Formula  Case  Theory  Remark  Initial-state part of the Ta 4f7/2 shift (relative to Ta bonded to 5 Cl in gaseous TaCl5) [eV]
Si(100)-(2×1) with every dimer capped by one NH2 and one H, the NH2 groups aligned on one side of the row  Ta atom (bonded to 5 Cl, and to N of the surface) of intact adsorbed TaCl5, adsorbate coverage of 0.85 per nm²  r2SCAN ΔSCF on r2SCAN+rVV10 geometries  not checked against measurements; less sure for a transition metal in a compound  -0.95